Calculated properties

- Ag₃CdO₄ (Pm-3n): r²SCAN average volume per atom 13.2 Å3/atom
- Gd2FeSbO7 (Imma): r2SCAN+U average volume per atom 12.5 Å3/atom
- Cu16In8Al7TcS32 (P-4): r2SCANh average volume per atom 19.8 Å3/atom
- C₃Hf₄In₂Sb₂ (P-3m1): r2SCAN+rVV10 average volume per atom 18.6 Å3/atom